Simulation summary

| Crystal | Case | Method | Remark | Excess energy of interstitial or interstitialcy Mo over the most favorable Mo state there [eV] |
|---|---|---|---|---|
| Mo transport along the coincidence interface of Rh(111) with SiO2(0001) (α-quartz, O-terminated) | surface cell ratio 13:4, misorientation 13.9°, ε1 = -1.5% and ε2 = -1.5% in SiO2 | RPBE | the same calculation in r2SCAN missed its lab check; an idealized interface; metastable, as the host can rebuild around the defect; not relaxed in its magnetic state | 1.34 |